{"formula": "Ca₂LuY₂Co₅C₅", "sg": "No. 131", "xc": "r²SCAN", "shear modulus [GPa]": 60, "E [GPa]": 153}
{"formula": "Ti2VO5", "sg": "C2/c", "xc": "r²SCAN+U", "shear modulus [GPa]": 86, "E [GPa]": 223}
{"formula": "Na₃CoO(CO₃)₂", "sg": "No. 2", "xc": "r²SCAN+U", "shear modulus [GPa]": 24, "E [GPa]": 59}
{"formula": "Cu3(PO4)2", "sg": "P21/c", "xc": "r²SCAN", "shear modulus [GPa]": 60, "E [GPa]": 155}
{"formula": "LiMg₈Mn₂ScV₃O₁₅", "sg": "No. 1", "xc": "r²SCAN+U", "shear modulus [GPa]": 111, "E [GPa]": 271}
{"formula": "Ni₃BeSi₄", "sg": "No. 166", "xc": "r²SCAN", "shear modulus [GPa]": 88, "E [GPa]": 227}
{"formula": "Ti₃CrGe₈", "sg": "No. 21", "xc": "GGA-PBEsol", "shear modulus [GPa]": 91, "E [GPa]": 217}
{"formula": "Ir2MnSn", "sg": "I-4m2", "xc": "r²SCAN", "shear modulus [GPa]": 57, "E [GPa]": 155}
{"formula": "Cu(C₁₀H₁₀N₄)(NO₃)₂", "sg": "No. 2", "xc": "r²SCAN+rVV10", "shear modulus [GPa]": 9, "E [GPa]": 24}
{"formula": "PtCrTe₂", "sg": "No. 12", "xc": "r²SCAN", "shear modulus [GPa]": 23, "E [GPa]": 60}
{"formula": "aluminium phosphate (AlPO₄)", "sg": "No. 4", "xc": "r²SCAN", "shear modulus [GPa]": 33, "E [GPa]": 60, "experiment": "AlPO4 (berlinite, P3121): shear modulus = 33 GPa (single crystal, 298 K, isotropic average)"}
{"formula": "alpha-P3N5", "sg": "C2/c", "xc": "r²SCAN", "shear modulus [GPa]": 93, "E [GPa]": 231}
{"formula": "SmScRu₂Si₂", "sg": "No. 129", "xc": "r²SCAN", "shear modulus [GPa]": 51.5, "E [GPa]": 133}
{"formula": "NbMnSi", "sg": "No. 189", "xc": "GGA-PBEsol", "shear modulus [GPa]": 117, "E [GPa]": 295}
{"formula": "antifluorite Li2Se", "sg": "Fm-3m", "xc": "r²SCAN", "shear modulus [GPa]": 29, "E [GPa]": 67}
{"formula": "Mg₁₉P₂N₁₀Te", "sg": "No. 194", "xc": "r²SCAN", "shear modulus [GPa]": 56, "E [GPa]": 140}
{"formula": "Mg₂Mn₃Ga", "sg": "No. 166", "xc": "r²SCAN", "shear modulus [GPa]": 49, "E [GPa]": 116}
{"formula": "Be₃WMo₂N₆", "sg": "No. 8", "xc": "r²SCAN", "shear modulus [GPa]": 154, "E [GPa]": 383}
{"formula": "Sr₂NiRh₂", "sg": "No. 164", "xc": "r²SCAN", "shear modulus [GPa]": 19, "E [GPa]": 48}
{"formula": "K₃BaNb₂Mo₂O₁₂", "sg": "No. 43", "xc": "GGA-PBEsol", "shear modulus [GPa]": 117, "E [GPa]": 293}
{"formula": "Fe₃In", "sg": "No. 221", "xc": "r²SCAN", "shear modulus [GPa]": 36, "E [GPa]": 98}
{"formula": "Pd₉Pb", "sg": "No. 123", "xc": "r²SCAN", "shear modulus [GPa]": 44, "E [GPa]": 121}
{"formula": "Fe₅Be₆Zn₂", "sg": "No. 166", "xc": "GGA-PBEsol", "shear modulus [GPa]": 110, "E [GPa]": 267}
{"formula": "ZrFe₄Si₂", "sg": "No. 136", "xc": "GGA-PBEsol", "shear modulus [GPa]": 108, "E [GPa]": 274}